First-principles data

According to r2SCAN on r2SCAN+rVV10 geometries, a free-standing (100) film of 6 cation layers cut from tetragonal (P42/nmc) HfO2 (indexed on a 3.6 × 3.6 × 5.2 Å cell, bare) (remark: not checked against measurements; the film left that phase as it relaxed, and what it became depends on the search) has a surface excess energy per unit area relative to the parent crystal, averaged over both sides of 1.318 J/m^2, an energy with respect to the bulk monoclinic (P21/c) phase of 651.7 meV per cation and an absolute difference in E_vac between the top and bottom surfaces of 0.00 eV.
According to r2SCAN+rVV10, a free-standing (111) film of 5 cation layers cut from polar orthorhombic (Pca21) Hf0.5Zr0.5O2 (polar axis c, Hf and Zr in alternate planes, with 5 H2O taken up on each face per 45 Å² cell) (remark: not checked against measurements; includes the effect of the field from its faces' net charge) has a slab energy in excess of the bulk crystal and free H2O at 0 K, divided by the total area of both surfaces of -0.437 J/m^2 and a ΔE vs. bulk m-phase (P21/c) and free H2O at 0 K of -85.0 meV per cation.
According to r2SCAN on r2SCAN+rVV10 geometries, a free-standing (001) film of 6 cation layers cut from polar orthorhombic (Pca21) ZrO2 (polar axis c, with 3 H2O taken up on each face per 27 Å² cell, faces named by its polarization as cut) (remark: not checked against measurements; the film left that phase as it relaxed, and what it became depends on the search) has a slab energy in excess of the bulk crystal and free H2O at 0 K, divided by the total area of both surfaces of -0.530 J/m^2 and a ΔE vs. bulk m-phase (P21/c) and free H2O at 0 K of -97.3 meV per cation.